We ran HSE12 on a Co-for-Sn substitution (Co<sub>Sn</sub>) in rocksalt SnSe (6.25% Co substitution) and found that its computed widest gap near the Fermi level is 0.312 eV, its computed gap between filled and empty levels is 0.312 eV and its largest spin moment on one atom is 2.667 μB. In experiments on undoped SnSe (phase not stated), the band gap is 0.9 eV (indirect, bulk).

When a Cd-for-Sr substitution (Cd<sub>Sr</sub>) in BaSr<sub>2</sub>AlO<sub>4</sub>F (space group I4/mcm) (1 in every 8 substituted) is calculated with BLYP, the computed widest gap near the Fermi level is 3.132 eV and the computed gap between filled and empty levels is 3.132 eV.

We ran N12-SX on an O-for-S substitution (O<sub>S</sub>) (site 1 of 3) in wurtz-stannite Cu<sub>2</sub>CdSiS<sub>4</sub> (1 in every 16 substituted) and found that its computed widest gap near the Fermi level is 2.393 eV and its computed gap between filled and empty levels is 2.393 eV. Experiment gives undoped Cu2CdSiS4 (wurtz-stannite, Pmn21) a band gap of 2.45 eV (300 K, indirect).

When Se substituting for O (site 2 of 2) in ScAlO3 perovskite (space group Pnma) (1 in 24) is calculated with DD-RSH-CAM, the computed widest gap near the Fermi level is 6.708 eV and the computed gap between filled and empty levels is 6.708 eV.

When a S-for-As substitution (S<sub>As</sub>) (site 6 of 6) in GaAlBAs<sub>3</sub> (space group Pm) (1 in every 24 substituted) is calculated with DFT-HSE06, the computed widest gap near the Fermi level is 1.143 eV and the computed gap between filled and empty levels is 0.000 eV.

We ran DFT-r2SCAN on a neutral Al-site vacancy (V<sub>Al</sub>) (site 5 of 5) in InAl<sub>5</sub>Sb<sub>6</sub> (space group Pm) (calculated in a cell of 24 atoms) and found that its computed widest gap near the Fermi level is 1.040 eV and its computed gap between filled and empty levels is 0.000 eV.

When a P-for-Se substitution (P<sub>Se</sub>) in Al<sub>2</sub>TeSe<sub>4</sub> (space group I4/m) (1 in every 16 substituted) is calculated with DFT-HSE06, the computed widest gap near the Fermi level is 1.481 eV, the computed gap between filled and empty levels is 0.148 eV, the net spin moment of the cell is 1 μB and the largest spin moment on one atom is 0.464 μB.

When In15FeP16 (space group I-43m) is calculated with HSE12, the computed widest gap near the Fermi level is 1.591 eV, the computed gap between filled and empty levels is 1.591 eV and the largest spin moment on one atom is 3.924 μB.

When a Mg-for-In substitution (Mg<sub>In</sub>) in ordered In<sub>0.25</sub>Ga<sub>0.25</sub>Al<sub>0.5</sub>N (space group P-42c) (1 in every 4 substituted) is calculated with DFT-HSE06, the computed widest gap near the Fermi level is 2.743 eV, the computed gap between filled and empty levels is 0.000 eV, the net spin moment of the cell is 1 μB and the largest spin moment on one atom is 0.212 μB.

We ran DFT-HSE06 on MgHg4Zn3S8 (space group P3m1) and found that its computed widest gap near the Fermi level is 1.476 eV and its computed gap between filled and empty levels is 1.476 eV.

When Rb<sub>2</sub>PdCl<sub>4</sub>F<sub>2</sub> (space group C2/m) is calculated with N12, the computed widest gap near the Fermi level is 1.262 eV and the computed gap between filled and empty levels is 1.262 eV.

When HfPtS<sub>2</sub>Se<sub>2</sub> (space group P-3m1) is calculated with GW (G0W0@HSE06), the computed widest gap near the Fermi level is 1.158 eV and the computed gap between filled and empty levels is 1.158 eV.

We ran DFT-HSE06 on CsTaP2O8 (space group C2/m) and found that its computed widest gap near the Fermi level is 5.055 eV and its computed gap between filled and empty levels is 5.055 eV.

We ran DFT-r2SCAN on an In-for-Sc substitution (In<sub>Sc</sub>) (site 2 of 2) in ordered Sc<sub>0.8</sub>Ga<sub>0.2</sub>N (space group I4/mmm) (1 in every 20 substituted) and found that its computed widest gap near the Fermi level is 0.768 eV and its computed gap between filled and empty levels is 0.768 eV.

When neutral Cu in an interstitial position (Cu<sub>i</sub>) in 4H-GeC (calculated in a cell of 32 atoms) is calculated with DFT-HSE06, the computed widest gap near the Fermi level is 2.714 eV and the computed gap between filled and empty levels is 0.000 eV.

We ran evGW0@r2SCAN on a S-for-Cl substitution (S<sub>Cl</sub>) in CaYO<sub>2</sub>Cl (space group C2/m) (1 in every 6 substituted) and found that its computed widest gap near the Fermi level is 3.429 eV and its computed gap between filled and empty levels is 2.404 eV.